DFT results

Within MS2, cubic Al3InSb4 (P-43m) is found to have a formation energy referenced to the F-43m phases of InSb and AlSb of 6.574 meV atom⁻¹.